DFT results

| Crystal | Symmetry | Method | Mean atomic volume [A^3/atom] |
|---|---|---|---|
| V$_3$B$_7$ | C2/m | r2SCAN meta-GGA | 7.7 |
| Ti$_3$Sm$_2$O$_9$ | P-3c1 | r2SCAN meta-GGA | 12.0 |
| KPb2V3O12 | R-3c | r2SCAN+U | 17.4 |
| Li4RhH4F | I4/m | r2SCAN+rVV10 | 10.0 |
| Al$_5$Be$_2$Si$_2$As$_9$ | C222 | HSE06 hybrid DFT | 21.1 |
| Sr$_2$Si$_5$N$_8$ | Pnma | r2SCAN meta-GGA | 12.1 |
| Cs2GeSe3 | C2/m | r2SCAN meta-GGA | 38.7 |
| Ru$_3$GdNaSi$_3$ | P4/nmm | r2SCAN meta-GGA | 17.6 |
| WTi$_{19}$Li$_9$Na$_2$B$_{48}$ | R3m | r2SCAN meta-GGA | 10.1 |
| PdRuTe4 | P21/c | r2SCAN+rVV10 | 23.2 |
| ReMo$_3$Si$_8$ | Pm | r2SCAN meta-GGA | 14.0 |
| CuPt-ordered InSb$_{0.5}$As$_{0.5}$ | - | r2SCAN+rVV10 | 31.4 |